DFT results

| Crystal | System | Theory | Remark | Result |
|---|---|---|---|---|
| Ge–O bond cleavage in GeF3-OSiH3 (a cluster model of SiGe oxide) by HF and H3O⁺ in aqueous solution | 3 further explicit waters, etchant at 1 mol/L, its parts already together, associative path | PBE0-D3(BJ)/SMD//B3LYP-D4 | this method missed its lab check; the change with temperature is unreliable; the vibrations don't confirm a saddle | log10 of the reaction rate per bond in 1/s from the Eyring equation at 80 °C with the preassociated etchant complex at 1 M 6.2 |
| bixbyite In2O3 | C–Sn complex (CO–SnIn), in its lowest form at each charge | r2SCAN | the supercell may bias an open shell's anisotropy; not checked against measurements | P_min (q = 0), lowest principal value of the elastic dipole tensor Pij (P > 0 for expansion) 2.4 eV; intermediate principal elastic dipole component, charge 0 (sign convention: positive = expansive) 2.9 eV; largest principal value of the elastic dipole tensor in charge state 0 (positive for lattice expansion) 5.6 eV |